Calculated properties

[GGA-PBE] Ge₂HfO₈Zr (I4̄, No. 82) (remark: doubtful: it includes the strain energy of another functional's geometry): formation energy per atom = -2.64 eV atom⁻¹
[MACE-MPA-0 (machine-learned potential)] PbSiGeC (I212121): formation energy per atom = 0.46 eV atom⁻¹
[GGA-PBE] GeO₄Sn (Cmmm, No. 65): formation energy per atom = -1.58 eV atom⁻¹
[GGA-PBEsol] PdAg2 (C2/m): formation energy per atom = -0.05 eV atom⁻¹
[r²SCAN] CN₂Ti₃ (C2/m, No. 12): formation energy per atom = -1.70 eV atom⁻¹
[PW91] Br₃I₃Rb₂S (R3m, No. 160) (remark: doubtful: it includes the strain energy of another functional's geometry): formation energy per atom = -0.81 eV atom⁻¹
[GGA-PBEsol] 6R-tantalum(IV) sulfide, 2D sheet, 1 layer thick (remark: doubtful: it includes the strain energy of another functional's geometry): formation energy per atom = -1.07 eV atom⁻¹
[GGA-PBE] InGaNAs (P3m1): formation energy per atom = -0.07 eV atom⁻¹
[PET-MAD-S 1.6 (machine-learned potential)] Ag₅AuInSn (I2₁2₁2₁, No. 24): formation energy per atom = -0.02 eV atom⁻¹
[PET-OMat-S+D3(BJ) (machine-learned potential)] BiSbTe₃ (C2/m, No. 12), 2D sheet, 1 layer thick: formation energy per atom = -0.10 eV atom⁻¹
[RPBE] C₅GePbSi₄Sn (Cm, No. 8) (remark: doubtful: it includes the strain energy of another functional's geometry): formation energy per atom = 0.54 eV atom⁻¹
[MACE-MPA-0 (machine-learned potential)] MgCd2ZnSO3 (Pm): formation energy per atom = -1.35 eV atom⁻¹
[r2SCAN+rVV10] CoHf₃NiSi₃ (Cmc2₁, No. 36): formation energy per atom = -0.88 eV atom⁻¹
[GGA-PBE] SrAl2Ga2 (I4/mmm): formation energy per atom = -0.35 eV atom⁻¹
[optB88-vdW] NbPtSe₆Sn, 2D sheet: formation energy per atom = -0.35 eV atom⁻¹
[GGA-PBEsol] GaLi₂Pd (F4̄3m, No. 216): formation energy per atom = -0.54 eV atom⁻¹